First-principles data

When an O atom (bonded to 4 Hf at 2.12 to 2.31 Å; 2.5 Å from the defect's centre; 5.2 Å into the monoclinic HfO2 from the interface) at an O vacancy (charge 0; 5.9 Å into the monoclinic HfO2 from the interface) in a stack of monoclinic HfO2(001) on amorphous SiO2 is calculated with HSE06 (remark: one small model of the interface), the ground-state IAO charge of O is -0.77 e.
When Gd on Ga's site in β-Ga2O3 in C2/m (octahedral Ga site, neutral, 1e20 defects/cm³) is calculated with PBEsol (partly with r2SCAN force constants) + T-matrix and Boltzmann transport (remark: the same calculation in r2SCAN missed its lab check; the longest shear waves are probably too slow), the average phonon-defect scattering rate at 1 THz due to the mass difference only is 0.17 ns⁻¹.
When the point defect Ni_Al in α-aluminum oxide in R-3c, rhombohedral (charge -1, spin 1, about C3 symmetry, nucleus: Al with 6 O at 1.89 to 1.94 Å, 2.62 Å from the atom with the most spin) is calculated with PBEsol on HSE06 geometries (remark: the isotropic part lacks core polarization), the isotropic component of the aluminum-27 hyperfine interaction is -2.09 MHz and the ²⁷Al dipolar hyperfine coupling b (A_∥ = a_iso + 2b) is 0.90 MHz.
We ran HSE06 on r2SCAN geometries on a Zn atom (bonded to 4 O; 3.75 Å from the defect) at an O vacancy (charge 0; the missing O was bonded to 1 In, 1 Ga and 1 Zn; nearest metals Ga at 1.5 Å, In at 1.8 Å, Zn at 2.5 Å, Ga at 3.3 Å and Ga at 3.5 Å) in amorphous indium gallium zinc oxide with an atomic ratio of In:Ga:Zn = 1:4:1 (remark: such values missed their lab check; a learned potential made the glass) and found that its ⁶⁷Zn quadrupolar coupling constant C_Q is -18.2 MHz.
When a Ga atom (neighbours O at 1.83 and 1.89 Å; H at 1.56 Å; nearest metal Zn at 2.54 Å; 1.56 Å from the defect) with the most spin in its sphere at an O vacancy with one H 2.5 Å away (charge 0; as H on metal; the missing O was bonded to 1 Ga and 2 Zn; the metals nearest to the vacant site are Ga at 1.6 Å, Zn at 1.7 Å, Zn at 2.3 Å, Ga at 3.2 Å and Ga at 3.4 Å) in amorphous Ga-Zn oxide (Ga:Zn = 1:1) is calculated with r2SCAN (remark: a learned potential made the glass; this form is never the stable one in HSE06), the integrated s spin density within the atom's PAW sphere is 0.036 electrons, the p-electron spin moment of the atom within its PAW sphere is 0.114 electrons and the spin-up minus spin-down d occupation in the atom's PAW sphere is 0.013 electrons.
When the reaction Si-O + HF → Si-F + H-O of one molecule with one Si-O bond in La2Si2O7 (amorphous) (at one 1.61 Å bond picked as typical, with the attacked Si bonded to 4 O, and the leaving O to 1 Si and 3 La at angles of 94°, 96° and 145° to the bond, at the transition state) is calculated with r2SCAN+rVV10 (remark: a learned potential made the glass; other bonds change too; the attacked bond doesn't fully break), the separation between the Si under attack and the departing O is 1.66 angstrom, the d(Si–F) between the attacked atom and the F from the molecule is 2.59 angstrom, the F–H distance (F from the molecule, H the transferred atom) is 1.45 angstrom and the distance between the leaving O and the transferred H is 1.06 angstrom.
When the reaction Mg-O + NH3 → Mg-NH2 + H-O of one molecule with one Mg-O bond in CaMgSi2O6 (amorphous) (at one 1.99 Å bond picked as typical, with the attacked Mg bonded to 5 O, and the leaving O to 1 Si, 1 Mg and 1 Ca at angles of 101° and 114° to the bond) is calculated with transition-state theory on r2SCAN+rVV10 (remark: not checked against measurements; a learned potential made the glass; other bonds change too; the search is unsure in glasses with a metal; includes the molecule's move from another atom, where it may react more easily; the product is barely a minimum; no tunnelling or back reaction), the base-10 logarithm of the unimolecular rate constant in s⁻¹ for reaction of the pre-reactive complex at 400 °C is -1.9 and the base-10 logarithm of the unimolecular rate constant in s⁻¹ for reaction of the pre-reactive complex at 900 °C is 4.2.
We ran ωB97M-V//ωB97X-D3(BJ) on the gas-phase ligand-exchange reaction TaF5 + GeH4 → TaHF4 + GeH3F and found that its Eckart tunnelling factor κ at 100 °C for the highest TS is 1, its Eckart tunnelling factor κ at 200 °C for the highest TS is 1, its Eckart tunnelling factor κ at 300 °C for the highest TS is 1 and its Eckart tunnelling factor κ at 400 °C for the highest TS is 1.
When the band of the antisymmetric Si-O stretch of O bonded to two Si (one mode per cell) at the reacting site before the step O-SiMe3* + ZnEt2 → O-ZnEt* + SiMe3Et (earlier: SiMe3(NMe2) binds at O-H and loses NMe2 as HNMe2) on α-cristobalite SiO2(101) surface with 4.9 single silanol groups per nm² (1.6 nm² cell) is calculated with rev-vdW-DF2 (remark: such values missed their lab check in r2SCAN+rVV10), the band position (harmonic approximation) is 1042 cm-1.
When the etch step *Al + *NH2 + HCl(g) → *Al-Cl + NH3(g) (HCl turning NH2 into NH3; once the site has reacted with 1 HCl) on AlN(10-10) with each topmost Al capped by one OH and each topmost N by one H (0.93 nm² cell) is calculated with RPBE//r2SCAN+rVV10 (remark: not checked against measurements; a barrierless path may exist; includes the relief of any strain from the step before; other bonds change too; the path doesn't form the gaseous product; the surface is metastable, as it has a lower form), the E_a,rev (from adsorbed products) is 3.12 eV.
We ran r2SCAN on the S_N-S_N associate in cubic boron nitride (in its lowest form at each charge) (remark: the pair may not be bound; not checked against measurements) and found that its lowest eigenvalue of the elastic dipole tensor in charge state +2, with the Fermi level at the VBM (positive for lattice expansion) is 45.1 eV, its intermediate principal value of the elastic dipole tensor (positive = expansive) for charge state +2, Fermi level at the VBM is 47.2 eV and its largest principal elastic dipole component, q = +2, Fermi level referenced to and set at the VBM (positive sign for lattice dilation) is 48.1 eV.
When tetragonal (P42/nmc) ZrO2 with Ho on 18.8% of the cation sites and compensating vacancies on 4.69% of the O sites (stress-free, one quasi-random Zr26Ho6O61 cell) is calculated with r2SCAN+rVV10 (remark: not checked against measurements; nearer to cubic than to tetragonal), the Hill average of the bulk modulus, K_H is 190 GPa and the arithmetic mean of the Voigt and Reuss shear moduli is 70 GPa.
We ran ωB97X-D3(BJ) on the product complex for the gas-phase ligand-exchange reaction ZrF4 + TiCl4 → ZrClF3 + TiCl3F (singlet) and found that its entropy minus the summed entropies of the isolated reactants, all at 1 bar and 298 K is -142.7 J/(mol K), its r_F–Ti (extra reactant–reactant bond) is 2.13 angstrom, its Mayer bond order (MBO) of the additional F–Ti bond linking the reactants is 0.31 and its Hirshfeld charge of the first reactant fragment is -0.02 e.
When Ge on Ga's site next to Sc on Ga's site in wurtzite GaN in P63mc (charge +1, atom: Sc with 4 N at 2.05 to 2.10 Å, part of the defect) is calculated with HSE06 ΔSCF on r2SCAN geometries (remark: such values missed their lab check, which had only other elements), the Sc 2p BE shift referenced to the scandium-on-gallium defect with charge 0 is 0.52 eV.
When O overlayer of adatoms on Al-terminated Ni2Al3(10-11) (1.21 nm² cell) is calculated with RPBE//rev-vdW-DF2 (remark: not checked against measurements), the ΔE_f per adsorbate at 0.8 nm^-2 vs. O2(g), mean is -4.14 eV, the ΔE_f per adsorbate at 2.5 nm^-2 vs. O2(g), mean is -4.15 eV and the ΔE_f per adsorbate at 4.1 nm^-2 vs. O2(g), mean is -4.05 eV.
We ran r2SCAN on PBEsol geometries on randomly placed Mg atoms on Ru sites in Ru in P63/mmc (12.0 per 100 lattice sites) and found that its approximate relative contribution of ruthenium to the PDOS at E_F is 100 % and its approximate relative contribution of magnesium to the PDOS at E_F is 0.0 %.
When the reaction Ir(EtCp)(chd)* → Ir(EtCp)* + chd* on Ir(211) precovered with 1.6 (EtCp) per nm² (1.82 nm² cell, chd: 1,3-cyclohexadiene) is calculated with harmonic transition-state theory on rev-vdW-DF2 (remark: this method missed its lab check on clean surfaces' barriers; an adsorbate's ring lies on the surface, and has nearly left its metal; may be too fast, as any rise to the separated fragments isn't counted), the log10(k_f/s⁻¹) at 200 °C is 5.5, the log10(k_f/s⁻¹) at 300 °C is 7.0 and the log10(k_f/s⁻¹) at 400 °C is 8.0.
When the gas-phase electron-impact dissociative ionization e + LaCl3(CO) → LaCl3⁺ + CO + 2e is calculated with B2GP-PLYP-D3(BJ)//ωB97X-D3(BJ) (remark: not checked against measurements), the 0 K thermochemical limit for the reaction is 10.65 eV.
We ran ωB97M-V//r2SCAN+rVV10 on the reaction Zr* + F* + Hacac(g) → Zr(acac)* + HF(g) at a top Zr atom (originally bonded to 6 F; already out on the surface, 6.4 Å from its lattice site) on F-terminated m-ZrO2(-111) (18.0 F nm⁻²) (in a rebuilt form of the surface, 1.33 nm² cell) (remark: not checked against measurements; includes a rearrangement of the surface; the surface has many rebuilt forms, and lower ones may exist; the surface is metastable, as it has a lower form) and found that its reaction energy of ligand uptake is -1.03 eV.
When an Al atom (bonded to O and 2 C, and to O of the surface) of intact adsorbed AlMe2(OiPr) on bare MgO (100) substrate (coverage 0.71 per nm²) is calculated with r2SCAN ΔSCF on r2SCAN+rVV10 geometries (remark: its lab check passed, but had no case like this; its calibration, in a metal, may not carry over), the Al 2p3/2 BE (vs. E_vac of the adsorbate-free surface, one-point calibration to experiment) is 77.28 eV.
We ran r2SCAN on r2SCAN+rVV10 geometries on a C atom (in C4O4W; bonded to O and W; one of 4 alike) of the adsorbed product of the step W(CO)5* → W(CO)4* + CO* (earlier: W(CO)6 dissociates at its bond to CO) on adsorbate-free Al(111) (coverage 0.91 per nm²) (remark: the product may have lower forms) and found that its net Bader charge of the carbon atom in the ground state is 0.80 e, its final-state partial charge on C from Bader analysis, including the charge of the core hole is 0.14 e, its increase in the adsorbate's Bader electron population with the core hole (an overestimate of the charge transfer) is 1.00 and its max–min spread in initial-state C 1s chemical shifts among like atoms is 0.23 eV.
When the aqueous cleavage of the Si-O bond of Si(OSi(OH)3)2F-OSi(OH)3 (a cluster model of SiO2) by OH⁻ (3 further explicit waters, etchant at 1 mol/L, associative path) is calculated with PBE0-D3(BJ)/SMD//B3LYP-D4 (remark: this method missed its lab check), the ΔG(INT1, adduct) at 25 °C relative to separated reactants is 6.5 kJ/mol, the Gibbs free energy of the second intermediate (adduct) relative to the separated reactants at 25 °C is -32.2 kJ/mol and the ΔG(TS3, Si–O cleavage) vs. separated reactants at 25 °C is -7.0 kJ/mol.
When polar Pca2₁ ZrO2 with cation-site fractions of 6.25% Ge and 6.25% Ce (stress-free, one quasi-random Zr28Ge2Ce2O64 cell) is calculated with PBEsol (remark: not checked against measurements), the a is 5.290 angstrom, the lattice constant b is 5.068 angstrom and the c-axis lattice constant is 5.082 angstrom.
When the reaction Ru(acac)2(CO)2* → Ru(acac)(CO)2* + acac* on Al-terminated RuAl(100) precovered with 14.9 Al per nm² (1.61 nm² cell, acac: acetylacetonate) is calculated with harmonic transition-state theory on optB88-vdW//rev-vdW-DF2 (remark: the same calculation in rev-vdW-DF2 missed its lab check on clean surfaces' barriers; the layer is metastable; DFT didn't follow the whole path; may be too fast, as any rise to the separated fragments isn't counted), the log₁₀ of the surface reaction probability per collision from the gas phase at 300 °C is 0.0.